Calculated properties

At the PBEsol level, neutral H at an interstitial site (H<sub>i</sub>) in C1 Cr1 N3 W3 (P3m1) (supercell of 32 atoms) shows a near-Fermi-level density of states (DOS, window half-width ≈ 0.4 eV) of 0.517 states/eV per atom.

According to PBEsol, intermetallic NiAu<sub>4</sub>Ag(110) (P4/mmm) (d<sub>slab</sub> = 8.1 Å) has a near-Fermi-level density of states (DOS, window half-width ≈ 0.2 eV) of 0.789 states/eV per atom.

At the r²SCAN level, a neutral Cr vacancy in a sheet of LiCrBr4 (36-atom cell) shows an ionisation energy of 7.09 eV.

According to r²SCAN, Nb on the Hf site (Nb<sub>Hf</sub>) (6-fold site) in hafnium silicide Hf<sub>3</sub>Si<sub>2</sub> (P4/mbm) (8.33% Nb doping) has an a-axis lattice constant of 6.986 Å, a cell parameter along the c axis of 3.630 Å, a ⟨d⟩ from the doped site to its 6 NNs of 2.719 Å and a ΔV/V (per-atom volumes) of -1.222 %.

According to PBEsol, intermetallic Ta<sub>2</sub>Nb(100) (I4/mmm) (d<sub>slab</sub> = 9.8 Å) has a surface energy per unit area of 2.69 J m-2.

According to PET-OMat-S (machine-learned potential), Mn on the Mg site (Mn<sub>Mg</sub>) (13-fold site) in intermetallic Mg<sub>3</sub>RhAg<sub>2</sub> (P4/mmm) (1 of 12 replaced) has a ΔE<sub>sub</sub> of 0.80 eV.

At the HSE06 level, Al2 Ga3 N1 P4 (Cm) shows a shortest interatomic distance d<sub>min</sub> of 1.897 Å.

According to PBEsol, a neutral Ga-on-Se antisite in In4GaTe3Se2 (C2/m) (30-atom cell, from the pure elements) has a formation enthalpy of 0.64 eV.

According to EV93, the lanthanum yttrium oxide LaYO<sub>4</sub> (Cm) has a harmonic average of the effective mass of holes over crystal directions of 1.738 m_0.

At the vdW-DF level, a two-dimensional crystal of Ga2 In2 Se3 Te1 (Pm) (1 layer thick) shows a cleavage energy E<sub>cl</sub> of 0.15 J m-2.

At the r²SCAN level, the (11-20) surface plane of magnesium scandium selenide MgSc<sub>2</sub>Se (R-3m) (d<sub>slab</sub> = 9.0 Å) shows a surface energy per unit area of 0.99 J m-2.

At the rev-vdW-DF2 level, the (100) surface of MgZn2S2Se (Imm2) (5.8 Å film) shows an electron affinity (EA) of 3.80 eV.